Calculated properties

## beta-Si3N4 in P63/m, Bi on Si's site, charge 0, spin 1/2, about Cs symmetry, nucleus: N with 2 Si at 1.67 to 1.69 Å and 1 Bi at 2.11 Å, with the most spin, mean of 2 alike
DD-PBE0 on HSE06 geometries results
remark: this charge is never the stable one
isotropic hyperfine parameter A_iso of ¹⁴N: 57.8 MHz
¹⁴N anisotropic hyperfine constant b (A∥ = a + 2b): 12.2 MHz
C_Q(¹⁴N): -2.36 MHz
spin-up minus spin-down electron count in the atom's Voronoi cell: 0.223 electrons

## Si2N2O in Cmc21, B on Si's site next to O on N's site, charge -1, spin 1/2, about C1 symmetry, nucleus: N with 1 B at 1.54 Å and 2 Si at 1.70 to 1.71 Å, 1.54 Å from the atom with the most spin
r2SCAN on HSE06 geometries results
remark: this charge is never the stable one; in a test radical the isotropic part was over 25% off the all-electron value
isotropic hyperfine parameter A_iso of ¹⁴N: 16.4 MHz
¹⁴N anisotropic hyperfine constant b (A∥ = a + 2b): 2.58 MHz

## GaN, Ir interstitial (Ir_{i}), charge 0, spin 1/2, about Cs symmetry, nucleus: N with 3 Ga at 1.88 to 2.02 Å and 1 Ir at 1.99 Å, 1.99 Å from the atom with the most spin, mean of 2 alike
DFT-HSE06 results
isotropic hyperfine parameter A_iso of ¹⁴N: 7.92 MHz
¹⁴N anisotropic hyperfine constant b (A∥ = a + 2b): 9.91 MHz
C_Q(¹⁴N): -1.13 MHz
asymmetry parameter of the electric-field-gradient (EFG) tensor: 0.42
spin-up minus spin-down electron count in the atom's Voronoi cell: 0.189 electrons
spin-up minus spin-down s occupation in the atom's PAW sphere: 0.005 electrons

## wurtzite AlN in P63mc, Li on Al's site next to interstitial H, charge +1, spin 1, about Cs symmetry, nucleus: N with 4 Al at 1.87 to 1.90 Å, 2.91 Å from the atom with the most spin, mean of 2 alike
r2SCAN on HSE06 geometries results
remark: the ground state is unsure; in a test radical the isotropic part was over 25% off the all-electron value
isotropic hyperfine parameter A_iso of ¹⁴N: 2.03 MHz
¹⁴N anisotropic hyperfine constant b (A∥ = a + 2b): 1.68 MHz

## hexagonal BN, B–Al defect pair (BN–AlB), at the measured lattice, charge +1, spin 1/2, about Cs symmetry, nucleus: N with 3 B at 1.45 Å, 3.15 Å from the atom with the most spin, mean of 2 alike
r2SCAN on HSE06 geometries results
remark: in a test radical the isotropic part was over 25% off the all-electron value
isotropic hyperfine parameter A_iso of ¹⁴N: 3.43 MHz
¹⁴N anisotropic hyperfine constant b (A∥ = a + 2b): 1.28 MHz